Q: What does r2SCAN give for W5MoNb2 in Immm, orthorhombic?
A: The density of states within about 0.4 eV of the Fermi level is 0.407 states/eV per atom and the energy of mixing from NbMo3 and NbW3 in the Immm structure is 10.61 meV/atom.

Task: estimate the PBEsol result for a neutral La vacancy defect (site 1 of 5) in BiLa14Mg in P4/mmm, tetragonal (32-atom host supercell, chemical potentials taken from the elemental phases) (remark: doubtful).
Answer: formation energy 1.4 eV

Q: What does SevenNet-0 (machine-learned potential) give for Se substituting for Te (5-fold site) in TaCoTe2 in P21/c (1 in 16) (remark: doubtful: it includes the strain energy of another functional's geometry)?
A: The substitution energy is -0.6 eV.

Q: What does PBEsol give for Hf5AlPb2 in I4/mcm?
A: The elastic constant C33 is 198.6 GPa, the elastic constant C44 is 44.77 GPa, the Poisson's ratio (Hill average) is 0.293, the longitudinal speed of sound in a polycrystal is 3.840 km/s, the transverse speed of sound in a polycrystal is 2.077 km/s and the elastic Debye temperature is 250.0 K.